formula; space group; system; method; remark; result; expt.
orthorhombic VBaO3Br; No. 62; (100) surface; DFT-r2SCAN; -; surface energy 0.24 J/m²; -
Ti4Ta2Ga3C4; P-6m2; (0001) surface; DFT-r2SCAN; -; workfunction 4.18 eV; -
Co2NiPt4Cu2; P-3m1; -; DFT-r2SCAN; -; "shear modulus 89 GPa; Young's modulus of elasticity 234 GPa"; -
orthorhombic W2CrN3; No. 63; -; DFT-r2SCAN; the magnetic order is undecided; "largest local moment 2.94 μB; μ_0M_s 0.00 T; magnitude of the spin polarisation of the Fermi-level density of states 0.00 %"; -
rhombohedral Ru5Hf4Si; No. 166; -; a learned potential, at 300 K with vibrations, on a structure that the potential relaxed and DFT didn't; -; V(300 K) from an ML potential including phonons 16.01 A^3/atom; -
cubic Al3FeNb2; No. 212; -; DFT-r2SCAN; -; computed bandgap energy 0.00 eV; -
monoclinic Fe2Zn4O7; No. 11; -; r2SCAN+U; -; formation energy from the elements -1.53 eV/atom; -
tetragonal Ir2LaGe2; No. 129; -; DFT-r2SCAN; -; magnetic moment per atom 0.00 μB per atom; -
inverse spinel Al2NiO4; No. 74; neutral vacancy on the O sublattice (VO); r2SCAN+U; -; net magnetic moment of the vacancy supercell relative to the pristine supercell 0.00 μB; -
TiAl2Ge; I4/mmm; -; DFT-r2SCAN; -; "shear modulus 82 GPa; Young's modulus of elasticity 199 GPa"; -
Be3SeS2; Cmc21; -; DFT-HSE06; -; computed bandgap energy 4.40 eV; -
orthorhombic CuAsO2; No. 57; -; r2SCAN+rVV10; -; "shear modulus 20 GPa; Young's modulus of elasticity 49 GPa"; -
CuBe2AlTe4; I-4; -; r2SCAN+rVV10; -; "volumetric mass density 5.20 g cm⁻³; ΔE vs. competing phases 10 meV per atom; atomisation energy per atom 3.61 eV/atom"; -
Zn5S3F4; P21212; -; DFT-r2SCAN; -; electronic contribution to the dielectric constant from r2SCAN 4.11; -
trigonal PbGaTlHf4N2; No. 156; -; DFT-r2SCAN; -; magnetic moment per atom 0.00 μB per atom; -
ZnIn2Se2S2; F-43m; -; DFT-r2SCAN; -; computed Eg (direct) 1.30 eV; -
orthorhombic AcLi6Sb3; No. 71; -; r2SCAN+rVV10; -; magnetic moment per atom 0.00 μB per atom; -
trigonal Be2MgN2; No. 164; neutral vacancy on the N sublattice (VN), N-rich; DFT-r2SCAN; -; E_f 6.57 eV; -
Mn2GeSi4O12; P1; -; r2SCAN+U+rVV10; -; magnetic moment per atom 0.00 μB per atom; -
alpha-Ga2O3; No. 167; -; G0W0 with spin-orbit coupling; -; computed bandgap energy 5.22 eV; band gap 5.1 eV (α, corundum)
tetragonal CrPb26Se27; No. 139; -; DFT-r2SCAN; the magnetic order is undecided; magnetic moment per atom 0.07 μB per atom; -
monoclinic Pt2Br3F5; No. 13; -; r2SCAN+rVV10; -; formation energy from the elements -1.06 eV/atom; -
Ca2BiI; R-3m; start: r²SCAN; GW (G0W0 from r2SCAN); -; computed bandgap energy 1.98 eV; -
orthorhombic NiSrO3; No. 62; -; r2SCAN+U, with faces that a learned potential relaxed and DFT didn't; -; nanoparticle formation energy ΔEf at a size of 5 nm, using slab models relaxed only with a machine-learned interatomic potential -1.757 eV/atom; -